{"compound": "gas-phase dissociative electron attachment e⁻ + Mo(NtBu)2(OH) → Mo(NtBu)2⁻ + OH", "method": "ωB97M-V//ωB97X-D3(BJ)", "remark": "not checked against measurements", "thermochemical threshold at 0 K [eV]": 3.43}
{"compound": "the gas-phase dissociative ionization e⁻ + Sc(NCO)3 → Sc(NCO)2 + NCO⁺ + 2 e⁻", "method": "B2GP-PLYP-D3(BJ)//ωB97X-D3(BJ)", "remark": "not checked against measurements", "thermochemical threshold at 0 K [eV]": 17.13}